{"formula": "cubic EuPdH3", "sg": "Pm-3m, cubic", "xc": "r2SCAN+U", "Curie temperature [K]": 37, "mean field temperature [K]": 44, "Curie Weiss temperature [K]": 44, "magnon bandwidth [meV]": 5.7}
{"formula": "monoclinic MnIrCl6", "sg": "C2, monoclinic", "xc": "r2SCAN meta-GGA", "Curie temperature [K]": 117, "spin wave stiffness [meV Å²]": 170, "exchange stiffness [pJ/m]": 1.5}